First-principles data

InAl3P4 (P-43m)
functional: DFT (r2SCAN)
frequency of the strongest IR mode: 426 cm^-1
integrated molar absorption coefficient of the strongest IR band: 3276 km/mol
total infrared intensity: 3876 km/mol
max. polar LO freq.: 474 cm^-1

Ba3CuNb2O9 (C2/m)
functional: r2SCAN and HSE06
frequency of the strongest IR mode: 200 cm^-1
integrated molar absorption coefficient of the strongest IR band: 3604 km/mol
total infrared intensity: 20214 km/mol
max. polar LO freq.: 789 cm^-1

Sr2LaTaO6 (P21/c)
functional: DFT (r2SCAN)
frequency of the strongest IR mode: 256 cm^-1
integrated molar absorption coefficient of the strongest IR band: 1538 km/mol
total infrared intensity: 11425 km/mol
max. polar LO freq.: 666 cm^-1

Sr5(BO3)3F (Pnma)
functional: DFT (r2SCAN)
frequency of the strongest IR mode: 1224 cm^-1
integrated molar absorption coefficient of the strongest IR band: 2784 km/mol
total infrared intensity: 10953 km/mol
max. polar LO freq.: 1347 cm^-1

Sr6BiFe(BO3)6 (R-3)
functional: r2SCAN+U and HSE06
frequency of the strongest IR mode: 1175 cm^-1
integrated molar absorption coefficient of the strongest IR band: 8479 km/mol
total infrared intensity: 26442 km/mol
max. polar LO freq.: 1352 cm^-1

chalcopyrite MgSiAs2 (I-42d)
functional: DFT (r2SCAN)
frequency of the strongest IR mode: 392 cm^-1
integrated molar absorption coefficient of the strongest IR band: 449 km/mol
total infrared intensity: 1270 km/mol
max. polar LO freq.: 415 cm^-1

AgBO2 (C2/m)
functional: DFT (r2SCAN)
frequency of the strongest IR mode: 840 cm^-1
integrated molar absorption coefficient of the strongest IR band: 1360 km/mol
total infrared intensity: 2627 km/mol
max. polar LO freq.: 1154 cm^-1

BaGe4O9 (P321)
functional: DFT (r2SCAN)
frequency of the strongest IR mode: 559 cm^-1
integrated molar absorption coefficient of the strongest IR band: 1473 km/mol
total infrared intensity: 8813 km/mol
max. polar LO freq.: 901 cm^-1

Na3MoO3N (Pmn2_1)
functional: DFT (r2SCAN)
frequency of the strongest IR mode: 724 cm^-1
integrated molar absorption coefficient of the strongest IR band: 814 km/mol
total infrared intensity: 3324 km/mol
max. polar LO freq.: 1018 cm^-1

C8H20Br2CoO6 (P-1)
functional: r2SCAN+rVV10 and HSE06
frequency of the strongest IR mode: 3415 cm^-1
integrated molar absorption coefficient of the strongest IR band: 3370 km/mol
total infrared intensity: 10328 km/mol
max. polar LO freq.: 3444 cm^-1

SrCaMgSbAs (Cmc2_1)
functional: r2SCAN+rVV10 and r2SCAN
frequency of the strongest IR mode: 173 cm^-1
integrated molar absorption coefficient of the strongest IR band: 403 km/mol
total infrared intensity: 1451 km/mol
max. polar LO freq.: 305 cm^-1

Zr2Pd2GaBi (I-42d)
functional: DFT (r2SCAN)
frequency of the strongest IR mode: 214 cm^-1
integrated molar absorption coefficient of the strongest IR band: 394 km/mol
total infrared intensity: 1098 km/mol
max. polar LO freq.: 225 cm^-1

Na6PbO5 (I4mm)
functional: DFT (r2SCAN)
frequency of the strongest IR mode: 491 cm^-1
integrated molar absorption coefficient of the strongest IR band: 1209 km/mol
total infrared intensity: 4204 km/mol
max. polar LO freq.: 566 cm^-1

Nd3Si2O8Cl (C2/c)
functional: DFT (r2SCAN)
frequency of the strongest IR mode: 918 cm^-1
integrated molar absorption coefficient of the strongest IR band: 1381 km/mol
total infrared intensity: 9454 km/mol
max. polar LO freq.: 1040 cm^-1

CuNbO3F (P-1)
functional: r2SCAN and HSE06
frequency of the strongest IR mode: 527 cm^-1
integrated molar absorption coefficient of the strongest IR band: 1412 km/mol
total infrared intensity: 6140 km/mol
max. polar LO freq.: 1019 cm^-1

Mn2ZrWO8 (Cmmm)
functional: r2SCAN+U and HSE06
frequency of the strongest IR mode: 315 cm^-1
integrated molar absorption coefficient of the strongest IR band: 3811 km/mol
total infrared intensity: 16025 km/mol
max. polar LO freq.: 796 cm^-1

La4Co3FeO12 (P-1)
functional: r2SCAN+U and HSE06
frequency of the strongest IR mode: 402 cm^-1
integrated molar absorption coefficient of the strongest IR band: 2441 km/mol
total infrared intensity: 20718 km/mol
max. polar LO freq.: 701 cm^-1

AgSc5S8 (F-43m)
functional: DFT (r2SCAN)
frequency of the strongest IR mode: 328 cm^-1
integrated molar absorption coefficient of the strongest IR band: 3551 km/mol
total infrared intensity: 8819 km/mol
max. polar LO freq.: 401 cm^-1

La2(SeO4)3 (R-3c)
functional: DFT (r2SCAN)
frequency of the strongest IR mode: 857 cm^-1
integrated molar absorption coefficient of the strongest IR band: 5924 km/mol
total infrared intensity: 11810 km/mol
max. polar LO freq.: 976 cm^-1

Rb3SbS3 (P2_13)
functional: r2SCAN+rVV10 and r2SCAN
frequency of the strongest IR mode: 304 cm^-1
integrated molar absorption coefficient of the strongest IR band: 634 km/mol
total infrared intensity: 1211 km/mol
max. polar LO freq.: 343 cm^-1

Sc3GaO6 (R-3)
functional: DFT (r2SCAN)
frequency of the strongest IR mode: 386 cm^-1
integrated molar absorption coefficient of the strongest IR band: 2172 km/mol
total infrared intensity: 9612 km/mol
max. polar LO freq.: 726 cm^-1

KTmS2 (R-3m)
functional: DFT (r2SCAN)
frequency of the strongest IR mode: 183 cm^-1
integrated molar absorption coefficient of the strongest IR band: 1056 km/mol
total infrared intensity: 1346 km/mol
max. polar LO freq.: 303 cm^-1

MnGa2SeS3 (P1)
functional: r2SCAN and HSE06
frequency of the strongest IR mode: 321 cm^-1
integrated molar absorption coefficient of the strongest IR band: 544 km/mol
total infrared intensity: 2013 km/mol
max. polar LO freq.: 383 cm^-1

MgGeO3 (Pbca)
functional: DFT (r2SCAN)
frequency of the strongest IR mode: 756 cm^-1
integrated molar absorption coefficient of the strongest IR band: 413 km/mol
total infrared intensity: 2892 km/mol
max. polar LO freq.: 921 cm^-1

Co2GeO4 (R-3m)
functional: r2SCAN+U and PBEsol+U
frequency of the strongest IR mode: 648 cm^-1
integrated molar absorption coefficient of the strongest IR band: 1321 km/mol
total infrared intensity: 4184 km/mol
max. polar LO freq.: 743 cm^-1

Fe5O8 (C2/m)
functional: r2SCAN+U and HSE06
frequency of the strongest IR mode: 365 cm^-1
integrated molar absorption coefficient of the strongest IR band: 2918 km/mol
total infrared intensity: 12384 km/mol
max. polar LO freq.: 767 cm^-1

Na5Nd4Ge4O16F (I-4)
functional: DFT (r2SCAN)
frequency of the strongest IR mode: 748 cm^-1
integrated molar absorption coefficient of the strongest IR band: 2902 km/mol
total infrared intensity: 16315 km/mol
max. polar LO freq.: 838 cm^-1

KNdSiS4 (P2_1)
functional: r2SCAN+rVV10 and r2SCAN
frequency of the strongest IR mode: 567 cm^-1
integrated molar absorption coefficient of the strongest IR band: 503 km/mol
total infrared intensity: 2224 km/mol
max. polar LO freq.: 596 cm^-1

AgAlGeS4 (I-4)
functional: DFT (r2SCAN)
frequency of the strongest IR mode: 431 cm^-1
integrated molar absorption coefficient of the strongest IR band: 827 km/mol
total infrared intensity: 2413 km/mol
max. polar LO freq.: 471 cm^-1

Na5Tb4Si4O16F (I-4)
functional: DFT (r2SCAN)
frequency of the strongest IR mode: 931 cm^-1
integrated molar absorption coefficient of the strongest IR band: 3655 km/mol
total infrared intensity: 17570 km/mol
max. polar LO freq.: 1038 cm^-1

CsLi2Cl3 (Pbcn)
functional: r2SCAN+rVV10 and r2SCAN
frequency of the strongest IR mode: 335 cm^-1
integrated molar absorption coefficient of the strongest IR band: 264 km/mol
total infrared intensity: 1189 km/mol
max. polar LO freq.: 454 cm^-1

ScNbO4 (Pnc2)
functional: DFT (r2SCAN)
frequency of the strongest IR mode: 269 cm^-1
integrated molar absorption coefficient of the strongest IR band: 1148 km/mol
total infrared intensity: 9303 km/mol
max. polar LO freq.: 834 cm^-1